First-principles data

Task: estimate the DFT (PBE) result for AsGa2AlN4 (P-4m2) (at 3 GPa).
Answer: mean atomic volume 12.5 Å³/atom